Calculated properties

phonons at Γ and the response to a field (r²SCAN) run on copper magnesium tin sulfide (#31), temperature: 300, bands: hse06, carriers: holes, doping: 19 finished: static permittivity, as AMSET was given it = 9.7, polar phonon's effective energy = 38 meV